Computed values

| Crystal | Case | Theory | Remark | net Bader charge of the zinc atom in the ground state [e] | Bader charge of Zn with the core hole (hole charge included) [e] | max–min spread in initial-state Zn 2p3/2 chemical shifts among like atoms [eV] |
|---|---|---|---|---|---|---|
| hydroxylated wurtzite ZnO(0001) with a bridging OH density of 5.6 × 10¹⁴ cm⁻² | surface Zn atom (bonded to 3 O, and to O of the adsorbate; 1.3 Å below the adsorbate-free surface's top heavy atom; one of 2 alike) beside the adsorbed product of the step OH* + H2O2 → OOH* + H2O, coverage 0.92 per nm² | r²SCAN on r²SCAN+rVV10 geometries | the slab has an unscreened polarization field; the product may have lower forms | 1.27 | 1.84 | 0.25 |